First-principles data

compound	space group	method	strongest infrared line wavenumber [cm⁻¹]	intensity of the strongest IR band [km/mol]	IR intensity summed over all modes [km/mol]	max. polar LO freq. [cm⁻¹]
TiRuAl2	F-43m	r²SCAN	192	3532	3581	386
Ba2YOsO6	Fm-3m	r2SCAN and HSE06	560	6209	11552	724
Li2BaMnV2O8	P-3	r2SCAN+U and HSE06	784	4531	9474	936
CaAl2O4	P21/c	r²SCAN	761	373	4437	934
Cs2KMn(CN)6	P21/c	r2SCAN and HSE06	2141	178	1274	2163
α-Bi2Se3	-	r2SCAN+rVV10 and r2SCAN	77	2081	2390	180
RbCeSe2	R-3m	r2SCAN+rVV10 and HSE06	128	629	765	200
Cu2ZnSiTe2Se2	Fmm2	r²SCAN	342	353	1335	381
Y2(CO3)3	I213	r²SCAN	1485	4045	10712	1592
strontianite (SrCO3)	Pnma	r²SCAN	1458	1164	2959	1568
Ba3Ga2O6	I4/mmm	r²SCAN	225	4922	7770	636
Cs2B12Br12	R-3	r2SCAN+rVV10 and r2SCAN	986	1202	2180	994
BaLaCuTe2Se	Cmcm	r2SCAN+rVV10 and r2SCAN	123	327	1059	205
Cu4In3AlSe8	P1	r²SCAN	331	351	2689	352
ThNBr	P4/nmm	r2SCAN+rVV10 and r2SCAN	366	2894	3599	630
Ca3MgMnO6	R-3c	r2SCAN+U and HSE06	392	2310	8530	705